Simulation summary

We ran HSE06+D3 on orthorhombic HSF [P2<sub>1</sub>2<sub>1</sub>2<sub>1</sub>] and found that its V/N is 13.4 Å³/atom. We ran DFT (r2SCAN) on tetragonal RhPd<sub>3</sub> [I4/mmm] (remark: doubtful) and found that its c-axis unscreened plasma energy is 5.225 eV.